Simulation summary

NaCa₃RuO₆ (space group R3̄c, #167) by r2SCAN → density 4.15 g/cc, E_hull (compound itself excluded from the hull) -27 meV/atom, crystal binding energy relative to isolated atoms 5.25 eV/atom
Y3ZrN4 (space group R-3m) by r2SCAN → ΔE_f -1.97 eV/atom
Ho6ZnSe4 (space group Cmcm) by r2SCAN, with independent particles → extinction coefficient k of the film at 365 nm 1.33, real part of the film's complex refractive index at 365 nm 1.94
WC-type HfS by r2SCAN → width of the spectral range with hyperbolic behavior 0.00 eV, chroma in the L*a*b* color space 4, lightness in CIE L*a*b* colour space 75, a* value 1, CIELAB b* 4, fraction of incident solar radiation absorbed by a flat surface 53 %